{"formula": "HfO2", "sg": "P4_2/mnm, No. 136", "case": "on the lattice of TiO2", "xc": "PET-OMat-S (machine-learned potential)", "lowest optical-branch frequency at the BZ center (negative for an imaginary mode) [cm-1]": -189.5}
{"formula": "KLuS2", "sg": "R-3m, No. 166", "xc": "PBE", "low-frequency dielectric constant": 12.5}